Calculated properties

formula; space group; functional; formation energy [eV per atom]
ordered Mg0.8Zn0.2S; I4/m; DFT-PBEsol; -1.30
Ag3O; P-31m; MACE-MPA-0 (machine-learned potential); -0.09